DFT results

According to HSE06 on r2SCAN+rVV10 geometries, a Pca2_1 HfO2 (101) slab in vacuum (8 cation layers) (slab at +3% equibiaxial strain, polar axis along [001], coverage of 1 OH⁻ (positive face) and 1 H⁺ (negative face) per 39 Å²) (remark: not checked against measurements; sensitive to the arrangement of H; the k-mesh can miss a band edge) has an E_vac − E_CBM(bulk) at the positive polar face of 2.52 eV and a bulk-based EA of the negatively polarized surface of 0.56 eV.
At the r2SCAN+rVV10 level, a free-standing (100) film of 6 cation layers cut from antipolar orthorhombic (Pbca) Hf0.5Zr0.5O2 (indexed on a 10.0 × 5.2 × 5.1 Å cell, Hf and Zr in alternate planes, with 4 H2O taken up on each face per 27 Å² cell) (remark: not checked against measurements; some molecules are loosely bound and turn easily; sensitive to the arrangement of H; the k-mesh can miss a band edge) shows a depth of the bulk conduction band minimum below the mean vacuum level of the two faces of 3.46 eV.
According to r2SCAN+rVV10, a freestanding ZrO2 membrane with (010) faces and 6 cation layers, derived from the monoclinic P21/c polymorph (uncapped, biaxial strain: -1.5%) (remark: not checked against measurements; the k-mesh can miss a band edge) has a depth of the bulk conduction band minimum below the mean vacuum level of the two faces of 3.97 eV.